Calculated properties

r²SCAN molecular dynamics gives the recoil ejection of HfCl3 from the surface of monoclinic HfO2(-111) after chlorination, with terminal and bridging Cl densities of 2.3 and 6.9 per nm² (kick along the outward normal to the group HfCl3 as a whole with ligands that it shared with its neighbours, which has 4 Hf-O and 5 Cl-Hf bonds to the surface and whose Hf lies 2.16 Å below the highest atom, 1.31 nm² cell at 0 K, one trajectory after a recoil of 17.21 eV) (remark: may be off, as the trajectory didn't conserve energy well) a potential energy change at 160.53 fs of 10.78 eV, a potential energy change at 199.53 fs of 10.81 eV, a potential energy change at 238.53 fs of 10.99 eV, a potential energy change at 280.53 fs of 11.33 eV, a potential energy change at 325.53 fs of 11.69 eV and a potential energy change at 370.52 fs of 11.63 eV.

r²SCAN molecular dynamics predicts that one impact of a neutral 25 eV Ar atom on bare TiN(100) slab (incident along the normal, aimed at a point 0.1 Å from the highest atom, which is N, on a line that passes 0.10 Å from N at the top and 0.10 Å from Ti 2.2 Å below the top, slab at 0 K, depths below the host's highest atom, negative above it) (remark: one trajectory, not a mean) has a potential energy change at 1.2 fs of -0.03 eV, a potential energy change at 7.1 fs of 0.09 eV, a potential energy change at 13.1 fs of 1.23 eV, a potential energy change at 19.4 fs of 6.29 eV, a potential energy change at 23.9 fs of 9.95 eV and a potential energy change at 28.5 fs of 14.09 eV.

r²SCAN molecular dynamics gives one impact of a neutral 25 eV Xe atom on (2×1)-reconstructed silicon (100) surface with one bromine atom bonded to each dimer atom (incident along the normal, on a line that passes 0.93 Å from Br 2.1 Å above the top and 0.70 Å from Si at the top, slab at 0 K, depths below the host's highest atom, negative above it) (remark: one trajectory, not a mean) a potential energy change at 65 fs of 3.95 eV, a potential energy change at 85.4 fs of 4.39 eV, a potential energy change at 139.3 fs of 12.06 eV, a potential energy change at 223.3 fs of 15.55 eV, a potential energy change at 301.3 fs of 14.76 eV and a potential energy change at 367.3 fs of 13.58 eV.